Crystal	Space group	Functional	Result
LiH	Fm-3m	GGA-PBEsol	hole mass (harmonic mean over directions) 0.378 m_e; highest zone-centre vibration of the computed cell 1030 cm⁻¹
YScAl$_{2}$N$_{4}$	P1, No. 1	r²SCAN	hole mass (harmonic mean over directions) 0.502 m_e